Computed values

According to PBEsol, TiO2 in the rutile structure with Er on 2 of the Ti sites and 1 O site left vacant in 16 formula units (configuration: lowest energy found, geometry: stress-free, space group: P1, axes: ideal rutile with a ≤ b, single domain, 0 K, fixed strain) (remark: the same calculation in r2SCAN+rVV10 missed its lab check; the rutile cell can't hold a distortion that may lower it; the field probably drives it into or near another form; the cell is polar, so this may be a frozen ferroelectric's response; undoped rutile TiO2 comes out much too soft) has an effective k value along c over ±1 MV/cm of 207, an induced dipole moment per unit volume at 1 MV/cm along +c or −c, whichever is dielectrically stiffer of 10.98 μC cm⁻², an electrostatic energy density stored under a c-axis field of 1 MV/cm in the stiffer sense of 5.30 J/cm³, a change in c-axis polarization on applying 1 MV/cm along c with the softer polarity of 25.44 μC cm⁻² and an electrostatic energy density stored under a field of 1 MV/cm applied in the softer sense of the c axis of 12.04 J/cm³.
At the PBEsol level, perovskite SrHfO3 with 1 Ga substituting for Hf and 1 H interstitial per 8 formula units (most favorable arrangement found, cell and ions relaxed, space group P1, pseudo-cubic axes with a ≤ b ≤ c, monodomain fixed-strain response at 0 K) (remark: not checked against measurements) shows an effective k value along c over ±1 MV/cm of 31.7, an induced dipole moment per unit volume at 1 MV/cm along +c or −c, whichever is dielectrically stiffer of 2.72 μC cm⁻², an electrostatic energy density stored under a c-axis field of 1 MV/cm in the stiffer sense of 1.36 J/cm³, a change in c-axis polarization on applying 1 MV/cm along c with the softer polarity of 2.73 μC cm⁻² and an electrostatic energy density stored under a field of 1 MV/cm applied in the softer sense of the c axis of 1.36 J/cm³.
At the LDA level, rutile TiO2 with 4 F for O and 1 Ti vacancy in 16 formula units (lowest arrangement found, stress-free, space group P1, the ideal rutile cell's axes a ≤ b, single domain at 0 K and fixed strain) (remark: the same calculation in r2SCAN+rVV10 missed its lab check; the cell is polar, so this may be a frozen ferroelectric's response; undoped rutile TiO2 comes out much too soft) shows an effective k value along c over ±1 MV/cm of 155, an induced dipole moment per unit volume at 1 MV/cm along +c or −c, whichever is dielectrically stiffer of 13.29 μC cm⁻², an electrostatic energy density stored under a c-axis field of 1 MV/cm in the stiffer sense of 6.19 J/cm³, a change in c-axis polarization on applying 1 MV/cm along c with the softer polarity of 13.99 μC cm⁻² and an electrostatic energy density stored under a field of 1 MV/cm applied in the softer sense of the c axis of 6.54 J/cm³.
At the r2SCAN+rVV10 with PBEsol's Born charges and ε∞ level, anatase TiO2 with 1 Al for Ti and 1 F for O in 16 formula units (lowest arrangement found, stress-free, space group Pm, the ideal anatase cell's axes a ≤ b, single domain at 0 K and fixed strain) (remark: this method missed its lab check) shows a b-axis relative permittivity between −1 and +1 MV/cm of 50.4, an induced polarisation along the b axis at 1 MV/cm of 4.38 μC cm⁻² and a volumetric capacitive energy density at 1 MV cm⁻¹ along b of 2.17 J/cm³.
According to PBEsol, the 8-formula-unit CaTiO3 perovskite supercell with 4 Zr substituted for Ti (one SQS supercell relaxed to zero stress, P1 symmetry, apc ≤ bpc ≤ cpc, monodomain, fixed-strain response at T = 0 K) (remark: the same calculation in r2SCAN+rVV10 missed its lab check; the cell is polar, so this may be a frozen ferroelectric's response; r2SCAN+rVV10 overestimates undoped CaTiO3's permittivity) has a dielectric constant along a between fields of ±1 MV/cm of 75.4, a dielectric polarisation induced along a by a 1 MV cm⁻¹ field in the lower-permittivity sense of 6.34 μC cm⁻², an a-axis stored energy density U at 1 MV/cm for the stiffer polarity of 2.98 J/cm³, an a-axis polarisation induced by a field of 1 MV/cm in the more polarisable sense of 6.83 μC cm⁻² and an energy-storage density W at E = 1 MV/cm (E ∥ a, softer sense) of 3.27 J/cm³.
At the LDA level, anatase-type SnO2 (stress-free, space group I41/amd, the ideal anatase cell's axes a ≤ b, single domain at 0 K and fixed strain) (remark: the same calculation in r2SCAN+rVV10 missed its lab check) shows a b-axis relative permittivity between −1 and +1 MV/cm of 9.78, an induced polarisation along the b axis at 1 MV/cm of 0.78 μC cm⁻² and a volumetric capacitive energy density at 1 MV cm⁻¹ along b of 0.39 J/cm³.
According to LDA, rock-salt MgO with 4 Be for Mg in 16 formula units (one quasi-random cell, stress-free, space group P1, pseudocubic axes a ≤ b ≤ c, single domain at 0 K and fixed strain) (remark: not checked against measurements; r2SCAN+rVV10 misses the rise in permittivity seen in real (Be,Mg)O films) has an effective k value along c over ±1 MV/cm of 10.0, an induced polarisation along the c axis at 1 MV/cm of 0.80 μC cm⁻² and a Wst (1 MV/cm, E ∥ c) of 0.40 J/cm³.
At the r2SCAN+rVV10 with PBEsol's Born charges and ε∞ level, Ruddlesden-Popper Ca3Hf2O7 ((001) film at +2% biaxial strain, space group Cmc21, the ideal Ruddlesden-Popper cell's axes a ≤ b, single domain at 0 K and fixed strain) (remark: not checked against measurements) shows an out-of-plane dielectric constant between fields of ±1 MV/cm of 17.1, an out-of-plane polarization change ΔP⊥ under an applied field of 1 MV/cm of 1.43 μC cm⁻² and a volumetric energy storage density (ESD) at 1 MV/cm applied across the film thickness of 0.71 J/cm³.
According to r2SCAN+rVV10 with PBEsol's Born charges and ε∞, TiO2 in the rutile structure with Zn on 1 of the Ti sites and 1 O site left vacant in 16 formula units (energetically preferred among the configurations studied, no residual stress, space group No. 8 (Cm), a ≤ b (ideal rutile host axes), monodomain at 0 K with strain held fixed) (remark: this method missed its lab check; the cell is polar, so this may be a frozen ferroelectric's response; undoped rutile TiO2 comes out much too soft) has an effective k value along c over ±1 MV/cm of 223, an induced dipole moment per unit volume at 1 MV/cm along +c or −c, whichever is dielectrically stiffer of 14.61 μC cm⁻², an electrostatic energy density stored under a c-axis field of 1 MV/cm in the stiffer sense of 6.19 J/cm³, a change in c-axis polarization on applying 1 MV/cm along c with the softer polarity of 24.75 μC cm⁻² and an electrostatic energy density stored under a field of 1 MV/cm applied in the softer sense of the c axis of 8.85 J/cm³.
According to PBEsol, a rutile-based superlattice of TiO2 and SiO2 layered parallel to the (110) plane (3 and 1 cation planes in turn, stress-free, space group Pmma, the ideal rutile cell's axes a ≤ b, single domain at 0 K and fixed strain) (remark: the same calculation in r2SCAN+rVV10 missed its lab check; functionals give different space groups; undoped rutile TiO2 comes out much too soft) has an effective dielectric permittivity across the layers for a field swing of ±1 MV/cm of 46.9, an induced polarization P_ind (1 MV/cm, E ⊥ layers) of 4.07 μC cm⁻² and an energy storage density at 1 MV/cm perpendicular to the layers of 2.02 J/cm³.
At the r2SCAN+rVV10 with PBEsol's Born charges and ε∞ level, anatase TiO2 co-doped with 1 Sc substituting for Ti and 1 interstitial H per 16 formula units (lowest arrangement found, stress-free, space group Pm, the ideal anatase cell's axes a ≤ b, single domain at 0 K and fixed strain) (remark: this method missed its lab check) shows a dielectric constant along a between fields of ±1 MV/cm of 60.0, a dielectric polarisation induced along a by a 1 MV cm⁻¹ field in the lower-permittivity sense of 5.21 μC cm⁻², an a-axis stored energy density U at 1 MV/cm for the stiffer polarity of 2.55 J/cm³, an a-axis polarisation induced by a field of 1 MV/cm in the more polarisable sense of 5.23 μC cm⁻² and an energy-storage density W at E = 1 MV/cm (E ∥ a, softer sense) of 2.58 J/cm³.
According to PBEsol, the 8-formula-unit BaTiO3 perovskite supercell with 4 Ca substituted for Ba (one quasi-random cell, stress-free, space group Pmm2, pseudocubic axes a ≤ b ≤ c, single domain at 0 K and fixed strain) (remark: the same calculation in r2SCAN+rVV10 missed its lab check; the perovskite cell's tilts and polarity may come from its cation order; the cell is polar, so this may be a frozen ferroelectric's response) has a b-axis relative permittivity between −1 and +1 MV/cm of 130, an induced polarisation along the b axis at 1 MV/cm of 11.39 μC cm⁻² and a volumetric capacitive energy density at 1 MV cm⁻¹ along b of 5.14 J/cm³.